Mo₂Nb₃C (space group C2/m) by r²SCAN -> mass density 8.79 g/cm³, energy relative to competing phases 48 meV per atom, E_coh 6.67 eV/atom, electronic DOS g(EF) 0.48 per eV per atom
Ge3C3Sb2 (space group P3m1) by r²SCAN+rVV10 -> mass density 4.79 g/cm³, energy relative to competing phases 76 meV per atom, E_coh 5.04 eV/atom, electronic DOS g(EF) 0.05 per eV per atom
ScAlZrSe5 (space group P3m1) by r²SCAN+rVV10 -> mass density 4.63 g/cm³, energy relative to competing phases 26 meV per atom, E_coh 4.93 eV/atom
Pd5Te2 (space group C2/m) by r²SCAN -> mass density 10.67 g/cm³, energy relative to competing phases 32 meV per atom, E_coh 3.85 eV/atom, electronic DOS g(EF) 0.53 per eV per atom